formula & system & theory & remark & initial-state O 1s core-level binding energy shift relative to the O average in the defect-free film [eV] & initial-state contribution to the O 1s binding energy shift, referenced to the same atom with no defect present [eV] \\
\hline
amorphous indium zinc oxide with an atomic In:Zn ratio of 1:3 & O atom (bonded to 1 In and 3 Zn; 3.68 Å from the defect) at interstitial H (charge +1; as a hydroxyl; nearest metals Zn at 2.2 Å, Zn at 2.3 Å, Zn at 2.5 Å, Zn at 2.7 Å and Zn at 2.7 Å) & r2SCAN & not checked against measurements; a learned potential made the glass; without the cell's charged background, about 0.2 eV higher per unit of positive charge; with the core hole its sign may differ & -0.16 & 0.08 \\
amorphous InGaZnO4 of low density (5.24 g/cm³) & O atom (bonded to 2 In and 1 Ga; 3.83 Å from the defect) at interstitial H (charge +1; as a hydroxyl; nearest metals Zn at 2.4 Å, Zn at 2.4 Å, Zn at 2.7 Å, In at 2.8 Å and Ga at 2.9 Å) & r2SCAN & not checked against measurements; a learned potential made the glass; includes a lasting rearrangement of the glass; without the cell's charged background, about 0.2 eV higher per unit of positive charge; with the core hole its sign may differ & -0.24 & 0.09 \\
In-Ga-Zn oxide (amorphous, 2:3:1 metal atomic ratio) & O atom (bonded to 2 Ga; 3.66 Å from the defect) at interstitial H (charge -1; as H on metal; nearest metals Zn at 1.6 Å, Ga at 1.7 Å, Ga at 3.2 Å, Ga at 3.5 Å and Zn at 3.6 Å) & r2SCAN & not checked against measurements; a learned potential made the glass; usually not the lowest form at this charge; without the cell's charged background, about 0.2 eV higher per unit of positive charge; with the core hole its sign may differ & -0.66 & -0.19 \\
amorphous indium gallium oxide with an atomic In:Ga ratio of 1:2 & O atom (bonded to 1 In and 2 Ga; 3.05 Å from the defect) at an O vacancy (charge 0; the missing O was bonded to 1 In and 2 Ga; nearest metals In at 1.6 Å, Ga at 1.7 Å, Ga at 2.4 Å, Ga at 3.2 Å and Ga at 3.7 Å) & r2SCAN & not checked against measurements; a learned potential made the glass; with the core hole its sign may differ & 0.25 & 0.40 \\
In-Ga-Zn oxide (amorphous, 4:1:1 metal atomic ratio) & O atom (bonded to 2 In and 1 Ga; 3.15 Å from the defect) at an O vacancy holding one H (charge +1; as H on metal; the missing O was bonded to 4 In; nearest metals In at 2.1 Å, In at 2.3 Å, In at 2.5 Å, In at 2.6 Å and Ga at 3.3 Å) & r2SCAN & not checked against measurements; a learned potential made the glass; without the cell's charged background, about 0.2 eV higher per unit of positive charge; with the core hole its sign may differ & 0.56 & 0.21 \\
amorphous indium zinc oxide with an atomic In:Zn ratio of 5:1 & O atom (bonded to 4 In; 3.90 Å from the defect) at an O vacancy (charge 0; the missing O was bonded to 3 In; nearest metals In at 1.7 Å, In at 1.8 Å, In at 2.1 Å, In at 3.5 Å and In at 3.8 Å) & r2SCAN & not checked against measurements; a learned potential made the glass; it may ionize in a larger cell; with the core hole its sign may differ & 0.00 & -0.01 \\
amorphous In-Ga-Zn oxide (In:Ga:Zn = 5:1:6) & O atom (bonded to 2 In and 2 Zn; 3.17 Å from the defect) at an O vacancy (charge 0; the missing O was bonded to 3 In and 1 Zn; nearest metals Zn at 1.6 Å, In at 2.1 Å, In at 2.3 Å, In at 2.8 Å and In at 2.9 Å) & r2SCAN & not checked against measurements; a learned potential made the glass; with the core hole its sign may differ & -0.61 & -0.15 \\
amorphous In-Ga-Zn oxide (In:Ga:Zn = 1:3:2) & O atom (bonded to 2 Ga and 1 Zn; 2.04 Å from the defect) at interstitial H (charge +1; as a hydroxyl; nearest metals Ga at 2.3 Å, Ga at 2.4 Å, Zn at 2.5 Å, Zn at 2.9 Å and Ga at 3.1 Å) & r2SCAN & not checked against measurements; a learned potential made the glass; includes a lasting rearrangement of the glass; without the cell's charged background, about 0.2 eV higher per unit of positive charge; with the core hole its sign may differ & -0.03 & 0.12 \\